Computed values

Task: estimate the PBEsol result for MgMo2S4 (Fd-3m).
Answer: average volume per atom 18.5 Å³/atom

Task: estimate the SevenNet-l3i5 (machine-learned potential) result for V4C2PS (P-6m2, no. 187).
Answer: isotropic shear modulus μ (Hill approximation) 71.05 GPa, isotropic Young's modulus in the Voigt–Reuss–Hill (VRH) scheme 187.5 GPa, elastic stiffness coefficient c11 229.0 GPa, elastic stiffness coefficient c12 109.2 GPa, elastic stiffness coefficient c13 160.3 GPa and elastic stiffness coefficient c33 276.4 GPa

Q: What does PET-OMat-S (machine-learned potential) give for Zr3W2 (I4/mmm) (remark: without LO-TO splitting)?
A: The top zone-centre optical mode is 200 1/cm.

Task: estimate the LDA result for Cs2H2FCl3 (Fmm2, no. 42) (uniaxial [100] strain of +2.4%).
Answer: strain energy per atom 0.741 meV atom⁻¹ and σ (uniaxial, tension positive) 0.403 GPa

Task: estimate the PET-OMat-S (machine-learned potential) result for MgCu2SbS4 (I-42m, no. 121).
Answer: average volume per atom 21.7 Å³/atom

Q: What does PBEsol give for FeAs2 (Pnnm)?
A: The ΔHf is -0.35 eV atom⁻¹.
When it is measured, the formation enthalpy is -44 kJ/mol, or -0.152 eV/atom (orthorhombic).

Q: What does PBEsol give for BaOsAsO6 (P312, no. 149) (remark: not the ground state; doubtful)?
A: The isotropic shear modulus μ (Hill approximation) is 20.77 GPa, the isotropic Young's modulus in the Voigt–Reuss–Hill (VRH) scheme is 58.34 GPa, the elastic stiffness coefficient c11 is 185.8 GPa, the elastic stiffness coefficient c12 is 138.3 GPa, the elastic stiffness coefficient c13 is 55.77 GPa and the elastic stiffness coefficient c33 is 114.7 GPa.

Task: estimate the r2SCAN result for the La-Cu-Ga compound La3CuGa2 (P4/mmm, no. 123).
Answer: DOS near EF (about ±0.4 eV) 0.787 states/eV per atom and maximum zone-centre phonon frequency ω_max of the modelled cell 147.5 1/cm

Q: What does PBEsol give for the Mg-Sc-Ag-Ni compound MgScAgNi (F-43m, no. 216)?
A: The resistivity ρ at 300 K is 12.8 μΩ cm.

Q: What does r2SCAN give for the Hf-Co-Al compound Hf2Co3Al (Cmmm, no. 65)?
A: The lowest q = 0 optical phonon frequency ν_opt (minus sign if imaginary) is 96.22 1/cm.

Q: What does LDA give for CaAg2SiS4 (I222)?
A: The average volume per atom is 19.8 Å³/atom.

Q: What does r2SCAN give for YLaAl2Si2 (yttrium lanthanum aluminum silicide) (P-3m1, no. 164)?
A: The average volume per atom is 21.7 Å³/atom.

Task: estimate the PBEsol result for Sc2GeSb (R-3m).
Answer: ΔHf -0.79 eV atom⁻¹

Q: What does SCAN+rVV10 give for BaMgAu2V2O8 (P-3) (on the lattice of BaMgAg2V2O8)?
A: The calculated band-gap energy is 1.84 eV.

Task: estimate the HSE06 result for Y4PSbBi2 (P2/m, no. 10).
Answer: average volume per atom 28.6 Å³/atom

Task: estimate the PBEsol result for Al2PAs (I-42d).
Answer: K0 79 GPa

Q: What does r2SCAN give for CsIrO2 (cesium iridium oxide) (R-3m, no. 166)?
A: The ρ_calc is 9.864 g/cm3, the average nearest-neighbour interatomic distance is 2.326 Å, the unit cell dimension a is 3.371 Å, the lattice parameter c is 18.33 Å and the ⟨dNN⟩ (O site, 3-fold coordination) is 2.117 Å.

Q: What does HISS give for Hf2GaC (hafnium gallium carbide) (R-3m, no. 166) (uniaxial [11-20] strain of -1.5%)?
A: The average volume per atom is 16.0 Å³/atom.

Q: What does LDA (VWN) give for ZrSn2S2Se4 (P3m1, no. 156) (uniaxial [0001] strain of +2.4%)?
A: The calculated lowest direct band-gap energy E_dir is 0.800 eV.

Q: What does HSE06 give for WO2 (Fm-3m) (+1% biaxial strain in the (001) plane)?
A: The calculated band-gap energy is 0.00 eV.

Q: What does HSE06 give for Sr3Ti2SnO9 (P-3m1) (-3.6% uniaxial strain along [11-20])?
A: The calculated band-gap energy is 4.09 eV.

Task: estimate the PET-OMAD-S+D3(BJ) (machine-learned potential) result for Au3VTe4 (gold vanadium telluride) (P-43m, no. 215) (remark: without LO-TO splitting).
Answer: top zone-centre optical mode 223 1/cm

Q: What does rev-vdW-DF2 give for RhBr3 (rhodium bromide) (C2/m, no. 12)?
A: The average volume per atom is 26.5 Å³/atom.

Q: What does BEEF-vdW give for Zr3S3Se2Te (P3m1, no. 156) (biaxial ε∥ = -0.8%, (0001) plane)?
A: The DOS near EF (about ±0.2 eV) is 0.217 states/eV per atom, the strain energy per atom is 1.111 meV atom⁻¹ and the mean in-plane normal stress in the tension-positive convention is -0.863 GPa.

Task: estimate the LDA result for Ni4Au (R-3m) (at 2 GPa).
Answer: DOS near EF (about ±0.2 eV) 1.635 states/eV per atom, spin polarisation of the electronic states near the Fermi level -75.63 % and max. atomic spin moment ms 0.626 μ_B

Q: What does r²SCAN+D3(BJ) give for VSnS2Se2 (P-3m1, no. 164) (biaxial ε∥ = +1%, (0001) plane)?
A: The DOS near EF (about ±0.2 eV) is 0.299 states/eV per atom, the spin polarisation of the electronic states near the Fermi level is 83.39 %, the max. atomic spin moment ms is 1.387 μ_B, the strain energy per atom is 2.037 meV atom⁻¹ and the mean in-plane normal stress in the tension-positive convention is 1.461 GPa.

Task: estimate the r2SCAN result for TaRh2B4 (tantalum rhodium boride) (Immm, no. 71) (uniaxial [001] strain of -0.75%).
Answer: maximum first-shell B–neighbour separation r_max 1.842 Å and average transverse strain 0.222 %

Task: estimate the HSE06 result for Hf2ZrTaN4 (hafnium zirconium tantalum nitride) (Pmm2, no. 25).
Answer: DOS near EF (about ±0.2 eV) 0.308 states/eV per atom

Task: estimate the SevenNet-0 (machine-learned potential) result for ordered PbSe0.2Te0.8 (R-3m, no. 166).
Answer: lowest q = 0 optical phonon frequency ν_opt (minus sign if imaginary) 28.03 1/cm

Q: What does PBEsol give for Ba2SrS3 (barium strontium sulfide) (P-3m1, no. 164)?
A: The average volume per atom is 30.1 Å³/atom.

Task: estimate the HSE06 result for BeCu2Br4 (beryllium copper bromide) (I-42m, no. 121).
Answer: calculated lowest direct band-gap energy E_dir 3.542 eV and direction-averaged hole mass mh (harmonic mean) 1.110 m0

Q: What does HSE06 give for ordered In0.6Ga0.4Sb (R3m, no. 160)?
A: The ΔHf is -0.21 eV atom⁻¹.